Calculated properties

compound  space group  system  experimental value  method  remark  result
cubic LaCuO3  -  -  -  r2SCAN+U+rVV10  -  energy of formation -2.3 eV/atom
normal spinel MgAl2O4  -  (100)-oriented surface, another cut  MgAl2O4 (spinel, Fd-3m): mean surface energy = 1.8 J/m² (surface enthalpy, average over faces, derived indirectly, oxide melt solution calorimetry)  r2SCAN+rVV10  may be polar  surface energy 2.6 J/m2
MgIn30TcSe40S8  P1  -  -  r2SCAN+rVV10  -  energy of formation -0.6 eV/atom
WRe  Cmme  -  -  r2SCAN  -  volume 15 Å³/atom
CaGa2As2  R-3m  -  -  HSE06  -  computed band gap 0.4 eV
PbMg2ZrO6  R-3  (0001) surface  -  r2SCAN  -  surface energy 1.1 J/m2
Li2(NH3)Te  C2/m  -  -  G₀W₀@r2SCAN (with r2SCAN's spin-orbit coupling added)  -  computed least direct gap by G0W0 with spin-orbit coupling 3.93 eV; computed excess of the least direct gap over the band gap by G0W0 with spin-orbit coupling 0.00 eV
Pt3GaSi4  P63/mmc  dilute P solute  -  r2SCAN  -  heat of solution of P 0.52 eV; heat of solution of P at saturation 1.19 eV; change of volume by one atom of P 1.7 Å³; excess of the heat at saturation over that from the element 0.67 eV
Be4B6O13  I-43m  -  -  r2SCANh  -  net moment 0.0 μB/atom
Sc4SbS3  P63/mmc  -  -  r2SCAN  -  net moment 0.0 μB/atom
K2Ba5Mg3H18  R-3m  -  -  DD-RSH-CAM with spin-orbit coupling  -  computed excess of the least direct gap over the band gap by DD-RSH-CAM 0.06 eV
Sc6Ni14PtSi7  R3m  -  -  r2SCAN  -  volume 13 Å³/atom
SrTh2ON2  I4/mmm  -  -  r2SCAN  -  surface energy of the lowest termination of the easiest face 0.34 J/m²; work function of the lowest termination of the easiest face 2.76 eV
CsTaWN4  P31m  -  -  r2SCAN+rVV10  -  energy of formation -0.9 eV/atom
YCoAl  Pnma  -  -  r2SCAN  -  volume 18 Å³/atom
TiV2Tc2  P4/mmm  -  -  r2SCAN  -  energy of formation -0.5 eV/atom
Cu2Ga4(NH3)2Se7  Imm2  (010) surface  -  r2SCAN+rVV10  -  surface energy 0.2 J/m2
VMo2O6  P42/mnm  (110)-oriented surface  -  RPBE  -  adsorption energy of H by RPBE -0.38 eV
RuCd7As16  I222  -  -  r2SCAN+rVV10  -  density 5.96 g/cm³; energy above competing phases 133 meV/atom; cohesive energy 2.75 eV/atom
Na3PoF  Pm-3m  interstitial H  -  the study of a defect (r2SCAN+rVV10, against HSE06's band edges, with one trapped carrier's self-interaction removed)  -  defect's formation energy in mid-gap, under the growth that favours it 1.92 eV
ZnBe4S5  Cmc21  -  -  HISS  -  computed band gap by HISS 5.30 eV; computed excess of the least direct gap over the band gap by HISS 0.10 eV
LaCo2Al9  P6/mmm  (11-21)-oriented surface, no spin  -  PBEsol  -  surface energy 1.5 J/m2
BaLa2Ga5  R-3m  -  -  r2SCAN+rVV10  -  volume 27 Å³/atom
CaAuH  Cmcm  -  -  r2SCAN  -  net moment 0.0 μB/atom
Co10Te3  P63/mmc  -  -  a learned potential, on slabs that it relaxed and DFT didn't  -  mean surface energy of the equilibrium shape, from slabs that a learned potential relaxed and DFT didn't 0.95 J/m²; share of the equilibrium shape on its main form of face, from slabs that a learned potential relaxed and DFT didn't 62 %; flatness of the equilibrium shape, from slabs that a learned potential relaxed and DFT didn't 1; elongation of the equilibrium shape, from slabs that a learned potential relaxed and DFT didn't 1.74; sphericity of the equilibrium shape, from slabs that a learned potential relaxed and DFT didn't 0.89
Tm3Ni6Al2  Im-3m  interstitial C (C_i)  -  r2SCAN  4f moments left out  binding energy of one added C atom 0.43 eV; volume that one added C atom takes up -5.3 Å³; change of the cell's net moment with one C atom added 0.00 μB
Rb4Bi2Si2O7(CO3)2  R-3  -  -  r2SCAN+rVV10  -  net moment 0.0 μB/atom
Mg2ZnS3  Cc  -  -  DD-r2SCANH with spin-orbit coupling  -  excess of the least direct gap over the band gap by DD-r2SCANH 0.00 eV
Mg4TiN4  P-1  -  -  r2SCANh  -  computed least direct gap 3.01 eV; density 3.15 g/cm³; energy above competing phases 35 meV/atom
CsLiO  Cmce  (100)-oriented surface  -  r2SCAN+rVV10  -  semilocal ionisation energy 1.93 eV; semilocal electron affinity -0.97 eV
LiCu3Si2O6  C2/m  -  -  HSE06  -  volume 9 Å³/atom
WFeSi  Pnma  (012)-oriented surface  -  r2SCAN  -  surface energy 2.3 J/m2